* Ba4CaCu2O9C (No. 38): r2SCAN+U (remark: Its Cu is formally divalent, but has no moment here. Opposed spins weren't tried, and may lie lower and have a far wider gap, so this state and its values may be false) principal EFG component Vzz at the Ba site -7.40 ×10²¹ V/m², EFG asymmetry parameter η at the Ba site 0.41, Ba NQCC (absolute value) 42.2 MHz, highest zero-field quadrupole resonance frequency of the Ba nuclei 21.7 MHz, principal EFG component Vzz at the Ca site 1.59 ×10²¹ V/m², EFG asymmetry parameter η at the Ca site 0.74
* GaAgSiO4 (No. 82): DFT (r2SCAN) principal EFG component Vzz at the Ag site 6.58 ×10²¹ V/m², EFG asymmetry parameter η at the Ag site 0.00, principal EFG component Vzz at the Ga site 1.38 ×10²¹ V/m², EFG asymmetry parameter η at the Ga site 0.00, Ga NQCC (absolute value) 5.71 MHz, highest zero-field quadrupole resonance frequency of the Ga nuclei 2.85 MHz